Crystal  Space group  Case  Functional  Remark  Formation energy [eV]
ZrPtSe₂Te₂  P3̄m1  neutral vacant Se site (Vac_Se), relative to the pure elements, supercell of 24 atoms  mBEEF  doubtful: it includes the strain energy of another functional's geometry  3.12
Sc₄Pt₂AgCu  R3̄m  neutral vacant Sc site (Vac_Sc) (next to 3 Ag, 1 Cu, 4 Pt and 6 Sc), relative to the pure elements, supercell of 32 atoms  r²SCAN  -  2.17
Tl₂PbHfSe₄  C2/c  neutral vacant Hf site (Vac_Hf), relative to the pure elements, supercell of 32 atoms  GGA-PBEsol  -  5.98
FrLiHgS₂  I4̄m2  neutral vacant Li site (Vac_Li), relative to the pure elements, supercell of 25 atoms  r2SCAN-L  -  2.91